| Crystal | Symmetry | System | Functional | Remark | Result |
|---|---|---|---|---|---|
| the gas-phase ligand exchange Cu(acac)2 + SiH2I2 → Cu(acac)I + SiH2IOC(CH3)(CHC(CH3)(O)) | - | acac: acetylacetonate | transition-state theory with Eckart tunneling on r2SCAN-D4//ωB97X-D3(BJ) | not checked against measurements; part of the path wasn't followed, so the barrier may be higher | decadic logarithm of the reaction rate constant in cm³ per molecule per second at 100 °C in the high-pressure limit -21.4; decadic logarithm of the reaction rate constant in cm³ per molecule per second at 200 °C in the high-pressure limit -20.3; decadic logarithm of the reaction rate constant in cm³ per molecule per second at 300 °C in the high-pressure limit -19.5; decadic logarithm of the reaction rate constant in cm³ per molecule per second at 400 °C in the high-pressure limit -19.0 |
| gaseous IrOBr | - | name: bromooxoiridium | G0W0@ωB97X-D3(BJ)//ωB97X-D3(BJ) | not checked against measurements | ionisation energy of occupied level 7, counted from the highest, degenerate levels grouped 25.0 eV; ionisation energy of occupied level 8, counted from the highest, degenerate levels grouped 30.2 eV |
| gas-phase Ir(hfac)(CO)2 + HCOOH ⟶ Ir(HCOO)(CO)2 + Hhfac | - | Hhfac: hexafluoroacetylacetone (enol), hfac: hexafluoroacetylacetonate | ωB97X-D3(BJ) | - | molar reaction entropy Δ_rS at T = 298 K and p = 1 bar 14.6 J/(mol K); zero-point vibrational energy contribution to the heat of reaction 1.2 kJ mol⁻¹ |
| gas-phase dissociative electron attachment e⁻ + Mo(NCMe)2 → Mo(NCMe)⁻ + MeCN | - | NCMe: acetonitrile | B2GP-PLYP-D3(BJ)//ωB97X-D3(BJ) | not checked against measurements; a ground state's spin is unsure | thermochemical threshold at 0 K 1.36 eV |
| rutile SnO2 | P42/mnm | Mn on Sn's site, charge +1, spin 2, about C2v symmetry, nucleus: Sn with 6 O at 2.05 to 2.11 Å, 3.59 Å from the atom with the most spin, mean of 2 alike | r2SCAN on HSE06 geometries | the isotropic part lacks core polarization | isotropic ¹¹⁹Sn hyperfine coupling constant A_iso -13.2 MHz; A_dip(¹¹⁹Sn) (A∥ = A_iso + 2A_dip) -1.05 MHz |
| alpha-aluminum(III) oxide | - | Li_Al, total spin moment of 0 μB in the 0 charge state and 1 μB in the -1 charge state | HISS | such values missed their lab check | E_em for electron capture at q = 0 (vertical, if radiative) 1.79 eV; optical ionization energy (vertical) for hole detrapping from charge 0 7.65 eV |
| aluminium nitride | - | As_N, total spin moment of 1 μB in the +3 charge state and 2 μB in the +2 charge state | HISS | the spin is unsure; a lower electronic state was found; one vibration describes it poorly; such values missed their lab check | Huang-Rhys parameter for charge state +3, from the relaxed geometry of charge state +2 28; effective phonon energy ħΩ in charge state +3, along the +3/+2 configuration coordinate 45 meV; Huang-Rhys parameter for charge state +2, from the relaxed geometry of charge state +3 58; effective phonon energy ħΩ in charge state +2, along the +3/+2 configuration coordinate 48 meV; full width at half maximum of the emission band at 0 K for electron capture at charge +3 0.55 eV |
| heavily Si-doped GaAlAs2 (P-4m2) with 6.25% substitution on the Ga sublattice (6.8×10²⁰ cm⁻³) | - | ordered alloy, periodically repeated neutral dopants, lattice constants fixed at the undoped r2SCAN values, no SOC | LAK on r2SCAN geometries | the same calculation in HSE06 missed its lab check | ΔE_BM (pristine host, rigid-band model, equal electron density) 0.254 eV; rigid-band conductivity effective mass of the pure host at the same free-electron density 0.354 m_0; bare plasma energy for the same number of electrons in the rigid bands of the undoped host 1.63 eV |
| the reaction Co(EtCp)2* → Co(cyclo[C(CHCH3)CHCHCHCH])(EtCp)* + H* on Si-terminated CoSi2(111) precovered with 5.4 Cl per nm² | - | 1.49 nm² cell | rev-vdW-DF2 | this method missed its lab check on clean surfaces' barriers; includes a transfer of charge that depends on the cell, and is probably overstated | reaction barrier measured from the adsorbed reactant 1.29 eV |
| Ru(10-10) whose terrace holds 6.5 Cl atoms per nm² | - | etch step *RuO2 + *Cl → RuO2Cl(g) (the Ru is an adatom, and takes Cl from the terrace), simulation cell with a 0.92 nm² cross-section parallel to the surface | r2SCAN+rVV10 | not checked against measurements; its electronic state is in doubt; r2SCAN+rVV10's magnetism here may be an artefact; the open-shell product is less sure | max_(i<j) (E_j − E_i) along the reaction path, including desorption 5.74 eV |
| Hf(CH3O)4 + SiH2Cl2 → Hf(CH3O)3Cl + SiH2ClOCH3 (gas-phase ligand exchange) | - | - | ωB97X-D3(BJ) | - | d(Hf–Cl) of the new bond in the first product 2.38 Å; Mayer bond order of the first product's new hafnium–chlorine bond 0.97; Hf Hirshfeld charge (first product) 0.82 e; length of the new silicon–oxygen bond in the second reaction product 1.63 Å; second-product Mayer bond order for the newly created Si–O bond 1.20; Hirshfeld charge on Si in the second product 0.41 e |
| the aqueous cleavage of the Ga-As bond of Ga(OH)2(H2O)-AsH2 (a cluster model of GaAs) by HF | - | 3 further explicit waters, etchant at 1 mol/L, a path on which the metal first binds the new group | DLPNO-CCSD(T)/CBS//B3LYP-D4 plus ωB97M-V/SMD solvation | this method missed its lab check; includes the metal's uptake of water; the metal may hold too few waters | Gibbs free energy of the second intermediate (bond intact, new non-water ligand on the metal) relative to the separated reactants at 25 °C 10.3 kJ mol⁻¹ |
| amorphous Zr41Si11N48 with one added Zn atom | - | inserted into the largest voids, then relaxed, average over sites | DFT-r2SCAN | a learned potential made the glass | Bader charge of Zn at the transition state of the easiest hop 0.02 e; volume of the Bader basin of Zn at the easiest hop's saddle 17.2 Å^3; Zn magmom at the transition state of the easiest hop 0 μ_B; closest-atom distance from Zn at the transition state of the lowest-barrier diffusion hop 2.08 Å |
| monoclinic hafnium(IV) oxide | P2_1/c, monoclinic | (Sn_Hf–H_i) defect complex, net magnetization 0 μB (q = -1), 1 μB (q = -2), metastable geometry for q = -1 | DD-r2SCAN | one charge is never the lowest (negative U); the pair isn't bound at some charges; from an extrapolated curve; such values missed their lab check | lattice relaxation energy in charge state -2, starting from the relaxed structure of charge state -1 1.23 eV; Huang-Rhys parameter for charge state -2, from the relaxed geometry of charge state -1 31 |
| SiH3N(CH3)2 adsorbate on the Si termination of TiSi2(111) (C54 structure) with an existing fluorine adlayer of 13.2 atoms nm⁻² | - | 1.36 nm² of surface per periodic cell | rev-vdW-DF2 | the surface itself rearranges; the layer rearranges into a lower form than its reference; it may split as it lands; the layer has a lower arrangement that the search missed; the search may have missed a lower arrangement of the layer; may include a further rebuilding of the surface; the layer is metastable | Bader charge on the adsorbate (net) 0.15 e; adsorption-induced work function change -1.31 eV; highest harmonic vibrational frequency of the adsorbate 3093 1/cm |
| beryllium telluride | F-43m, cubic | tensile loading in the [110] direction, uniaxial stress state | DFT-r2SCAN | - | stored elastic energy at 1% elongation 0.7 meV/atom; stored elastic energy at 2.5% elongation 4.5 meV/atom; stored elastic energy at 5% elongation 16.9 meV/atom; stored elastic energy at 7.5% elongation 35.9 meV/atom; stored elastic energy at 10% elongation 60.3 meV/atom; stored elastic energy at 12.5% elongation 89.0 meV/atom |